First-principles data

Within r2SCAN+U shifted to the HSE06 gap, tetragonal NbVO4 [I41/a, #88] is found to have a theoretical energy difference ΔE (absorption onset minus band gap) of 0.37 eV, an optical absorption edge at 10 μm⁻¹ (direct transitions only) of 3.51 eV, a direct absorption coefficient at 589 nm of 0.00 per μm and a photovoltaic efficiency limit of a 0.5 μm film from direct optical transitions of 5.6 %. monoclinic La4Cu2Au5 [P2/m, #10] was studied in r2SCAN meta-GGA, where its dNN(Cu–Cu) equals 2.36 Å, its first-neighbor distance r(Cu–Au) equals 2.59 Å, its dNN(Au–Au) equals 2.84 Å and its first-neighbor distance r(La–Au) equals 3.10 Å. rhombohedral Y2MgHfO6 [R3, #146] was studied in HSE06 hybrid DFT, where its theoretical min. direct gap equals 6.37 eV, its theoretical SOC-corrected band gap equals 6.36 eV and its theoretical direct gap Eg,dir with spin-orbit coupling included equals 6.36 eV. monoclinic FePd2Te6 [C2/m, #12] was studied in r2SCAN+rVV10, where its first-neighbor distance r(Fe–Te) equals 2.65 Å and its first-neighbor distance r(Pd–Te) equals 2.70 Å.